HSE06 with spin-orbit coupling gives wurtz-stannite Ag2CdGeSe4 an Eg,dir − Eg (HSE06+SOC) of 0.00 eV and a HSE06 band gap reduction due to spin-orbit coupling of 0.04 eV.
HSE06 with spin-orbit coupling gives BaPbTeIF [P4/nmm, No. 129] an Eg,dir − Eg (HSE06+SOC) of 0.03 eV and a HSE06 band gap reduction due to spin-orbit coupling of 0.71 eV.
HSE06 with spin-orbit coupling gives CaSc2Te4 [P2/m, No. 10] an Eg,dir − Eg (HSE06+SOC) of 0.00 eV and a HSE06 band gap reduction due to spin-orbit coupling of 0.31 eV.
HSE06 with spin-orbit coupling gives Bi2PtO4 [P4/ncc, No. 130] an Eg,dir − Eg (HSE06+SOC) of 0.20 eV and a HSE06 band gap reduction due to spin-orbit coupling of 0.06 eV.
HSE06 with spin-orbit coupling predicts that Cu2BeSiTe4 [I-4, No. 82] has an Eg,dir − Eg (HSE06+SOC) of 0.33 eV and a HSE06 band gap reduction due to spin-orbit coupling of 0.20 eV.
HSE06 with spin-orbit coupling predicts that NaAlSi2C3 [P42/mmc, No. 131] has an Eg,dir − Eg (HSE06+SOC) of 0.17 eV and a HSE06 band gap reduction due to spin-orbit coupling of 0.00 eV.
HSE06 with spin-orbit coupling predicts that Li2Cu2SiTe3Se [Pmn21] has an Eg,dir − Eg (HSE06+SOC) of 0.19 eV and a HSE06 band gap reduction due to spin-orbit coupling of 0.13 eV.
HSE06 with spin-orbit coupling gives CuGaTeSe [I212121, No. 24] an Eg,dir − Eg (HSE06+SOC) of 0.00 eV and a HSE06 band gap reduction due to spin-orbit coupling of 0.17 eV.
HSE06 with spin-orbit coupling predicts that Cu2BeGeSe4 [I-42m, No. 121] has an Eg,dir − Eg (HSE06+SOC) of 0.08 eV and a HSE06 band gap reduction due to spin-orbit coupling of 0.08 eV.
HSE06 with spin-orbit coupling predicts that Bi2MgTe4 [R-3m, No. 166] has an Eg,dir − Eg (HSE06+SOC) of 0.00 eV and a HSE06 band gap reduction due to spin-orbit coupling of 1.06 eV.
HSE06 with spin-orbit coupling predicts that Ca2BiI [R-3m, No. 166] has an Eg,dir − Eg (HSE06+SOC) of 0.11 eV and a HSE06 band gap reduction due to spin-orbit coupling of 0.54 eV.
HSE06 with spin-orbit coupling predicts that InSe [C2/m, No. 12] has an Eg,dir − Eg (HSE06+SOC) of 0.01 eV and a HSE06 band gap reduction due to spin-orbit coupling of 0.01 eV.
HSE06 with spin-orbit coupling gives LiBiS2 [Fdd2] an Eg,dir − Eg (HSE06+SOC) of 0.02 eV and a HSE06 band gap reduction due to spin-orbit coupling of 1.00 eV.
HSE06 with spin-orbit coupling gives AgBiO2 [R-3m] an Eg,dir − Eg (HSE06+SOC) of 1.36 eV and a HSE06 band gap reduction due to spin-orbit coupling of 0.39 eV.
HSE06 with spin-orbit coupling gives LuGaAs2 [P3m1, No. 156] an Eg,dir − Eg (HSE06+SOC) of 0.12 eV and a HSE06 band gap reduction due to spin-orbit coupling of 0.12 eV.
HSE06 with spin-orbit coupling gives GaB4As5 [C2, No. 5] an Eg,dir − Eg (HSE06+SOC) of 0.16 eV and a HSE06 band gap reduction due to spin-orbit coupling of 0.06 eV.